* Au$_2$PbCl$_8$ in I422, #97, 197Au Mössbauer resonance: r2SCAN+rVV10 quadrupole splitting (Au) 0.13 mm/s, field gradient Vzz (Au) 1.10 ×10²¹ V/m², field gradient's asymmetry (Au) 0.88
* IrNiFe$_2$ in Pmmm, #47, 193Ir Mössbauer resonance: DFT (r2SCAN) quadrupole splitting (Ir) 2.72 mm/s, field gradient Vzz (Ir) 17.4 ×10²¹ V/m², field gradient's asymmetry (Ir) 0.28
* AuBa$_6$P$_3$ in P2$_1$/m, #11, 197Au Mössbauer resonance: r2SCAN+rVV10 quadrupole splitting (Au) 2.90 mm/s, field gradient Vzz (Au) 23.8 ×10²¹ V/m², field gradient's asymmetry (Au) 0.99
* RbCeAuSe3 in Cmcm, 197Au Mössbauer spectrum: r2SCAN+rVV10 quadrupole splitting (Au) -1.02 mm/s, field gradient Vzz (Au) -9.60 ×10²¹ V/m², field gradient's asymmetry (Au) 0.10
* AuPd$_2$La$_2$ in P4/mbm, #127, 197Au Mössbauer resonance: DFT (r2SCAN) quadrupole splitting (Au) 2.10 mm/s, field gradient Vzz (Au) 19.8 ×10²¹ V/m², field gradient's asymmetry (Au) 0.00
* IrMn$_8$Nb$_3$ in P3m1, #156, 193Ir Mössbauer resonance: DFT (r2SCAN) quadrupole splitting (Ir) -0.74 mm/s, field gradient Vzz (Ir) -4.33 ×10²¹ V/m², field gradient's asymmetry (Ir) 0.84
* AuAg in I4$_1$/amd, #141, 197Au Mössbauer resonance: DFT (r2SCAN) quadrupole splitting (Au) -0.23 mm/s, field gradient Vzz (Au) -2.19 ×10²¹ V/m², field gradient's asymmetry (Au) 0.00
* Ag2IrF7 in C2/c, 193Ir Mössbauer spectrum: DFT (r2SCAN) quadrupole splitting (Ir) -8.10 mm/s, field gradient Vzz (Ir) -52.3 ×10²¹ V/m², field gradient's asymmetry (Ir) 0.18
* Ga$_3$IrBa in Imma, #74, 193Ir Mössbauer resonance: DFT (r2SCAN) quadrupole splitting (Ir) -1.77 mm/s, field gradient Vzz (Ir) -10.9 ×10²¹ V/m², field gradient's asymmetry (Ir) 0.55
* La2Pd4AuGe3 in P-4m2, 197Au Mössbauer spectrum: DFT (r2SCAN) quadrupole splitting (Au) 1.58 mm/s, field gradient Vzz (Au) 14.9 ×10²¹ V/m², field gradient's asymmetry (Au) 0.00
* SnAu$_2$Er$_2$ in P4$_2$/mnm, #136, 197Au Mössbauer resonance: DFT (r2SCAN) quadrupole splitting (Au) -1.06 mm/s, field gradient Vzz (Au) -9.17 ×10²¹ V/m², field gradient's asymmetry (Au) 0.74
* AuSnAs2 in C2/m, 197Au Mössbauer spectrum: DFT (r2SCAN) quadrupole splitting (Au) -2.30 mm/s, field gradient Vzz (Au) -20.6 ×10²¹ V/m², field gradient's asymmetry (Au) 0.57
* AuHfSc$_2$N in P4/mmm, #123, 197Au Mössbauer resonance: DFT (r2SCAN) quadrupole splitting (Au) 0.18 mm/s, field gradient Vzz (Au) 1.70 ×10²¹ V/m², field gradient's asymmetry (Au) 0.00
* Ga$_2$ZnAuLa in I-4m2, #119, 197Au Mössbauer resonance: DFT (r2SCAN) quadrupole splitting (Au) -1.03 mm/s, field gradient Vzz (Au) -9.68 ×10²¹ V/m², field gradient's asymmetry (Au) 0.00
* ordered Cs$_{0.5}$K$_{1.5}$AuH$_3$ in P-3m1, #164, 197Au Mössbauer resonance: DFT (r2SCAN) quadrupole splitting (Au) 10.82 mm/s, field gradient Vzz (Au) 102 ×10²¹ V/m², field gradient's asymmetry (Au) 0.00
* La8IrAs3Te4 in R-3m, 193Ir Mössbauer spectrum: r2SCAN+rVV10 quadrupole splitting (Ir) 0.22 mm/s
* Ir$_2$Ta$_2$Ca in I4/mmm, #139, 193Ir Mössbauer resonance: DFT (r2SCAN) quadrupole splitting (Ir) -3.94 mm/s, field gradient Vzz (Ir) -25.5 ×10²¹ V/m², field gradient's asymmetry (Ir) 0.00
* Sn3IrS8 in C2/m, 193Ir Mössbauer spectrum: r2SCAN+rVV10 quadrupole splitting (Ir) 1.17 mm/s, field gradient Vzz (Ir) 7.38 ×10²¹ V/m², field gradient's asymmetry (Ir) 0.42
* AuCs$_3$Cl$_2$ in Immm, #71, 197Au Mössbauer resonance: r2SCAN+rVV10 quadrupole splitting (Au) 0.09 mm/s, field gradient Vzz (Au) 0.84 ×10²¹ V/m², field gradient's asymmetry (Au) 0.50
* IrRh$_6$Ni in C2/m, #12, 193Ir Mössbauer resonance: DFT (r2SCAN) quadrupole splitting (Ir) -0.33 mm/s, field gradient Vzz (Ir) -1.91 ×10²¹ V/m², field gradient's asymmetry (Ir) 0.93
* Au$_2$Ag$_3$Sr$_2$ in C2/m, #12, 197Au Mössbauer resonance: DFT (r2SCAN) quadrupole splitting (Au) 2.46 mm/s, field gradient Vzz (Au) 22.6 ×10²¹ V/m², field gradient's asymmetry (Au) 0.39
* InAuAg in P4/nmm, #129, 197Au Mössbauer resonance: DFT (r2SCAN) quadrupole splitting (Au) -1.34 mm/s, field gradient Vzz (Au) -12.6 ×10²¹ V/m², field gradient's asymmetry (Au) 0.00
* Gd3RhAu2In3 in P-62m, 197Au Mössbauer spectrum: DFT (r2SCAN) quadrupole splitting (Au) 3.13 mm/s, field gradient Vzz (Au) 29.5 ×10²¹ V/m², field gradient's asymmetry (Au) 0.07
* IrNb$_5$ in Cmmm, #65, 193Ir Mössbauer resonance: DFT (r2SCAN) quadrupole splitting (Ir) 4.29 mm/s, field gradient Vzz (Ir) 27.6 ×10²¹ V/m², field gradient's asymmetry (Ir) 0.21
* Mg5Ir2AgIn2 in P4/mbm, 193Ir Mössbauer spectrum: DFT (r2SCAN) quadrupole splitting (Ir) 0.76 mm/s, field gradient Vzz (Ir) 4.83 ×10²¹ V/m², field gradient's asymmetry (Ir) 0.30
* InIrCa$_4$ in P-1, #2, 193Ir Mössbauer resonance: DFT (r2SCAN) quadrupole splitting (Ir) -4.17 mm/s, field gradient Vzz (Ir) -27.0 ×10²¹ V/m², field gradient's asymmetry (Ir) 0.09
* PdIr$_2$Rh$_3$ in P4/mmm, #123, 193Ir Mössbauer resonance: DFT (r2SCAN) quadrupole splitting (Ir) 0.01 mm/s, field gradient Vzz (Ir) 0.057 ×10²¹ V/m², field gradient's asymmetry (Ir) 0.00
* IrRuMgBa$_3$O$_9$ in P-3m1, #164, 193Ir Mössbauer resonance: DFT (r2SCAN) quadrupole splitting (Ir) -2.15 mm/s, field gradient Vzz (Ir) -13.7 ×10²¹ V/m², field gradient's asymmetry (Ir) 0.28
* Cu$_5$IrY$_6$ in Cmmm, #65, 193Ir Mössbauer resonance: DFT (r2SCAN) quadrupole splitting (Ir) -0.37 mm/s, field gradient Vzz (Ir) -2.35 ×10²¹ V/m², field gradient's asymmetry (Ir) 0.27
* In$_4$AuBa in Cmcm, #63, 197Au Mössbauer resonance: DFT (r2SCAN) quadrupole splitting (Au) -0.22 mm/s, field gradient Vzz (Au) -1.86 ×10²¹ V/m², field gradient's asymmetry (Au) 0.84
* Zn$_4$AuSr$_2$Si$_3$ in P-4m2, #115, 197Au Mössbauer resonance: DFT (r2SCAN) quadrupole splitting (Au) -1.02 mm/s, field gradient Vzz (Au) -9.66 ×10²¹ V/m², field gradient's asymmetry (Au) 0.00
* PtIr$_2$Mg$_3$La$_3$ in P-62m, #189, 193Ir Mössbauer resonance: DFT (r2SCAN) quadrupole splitting (Ir) 2.53 mm/s, field gradient Vzz (Ir) 16.4 ×10²¹ V/m², field gradient's asymmetry (Ir) 0.00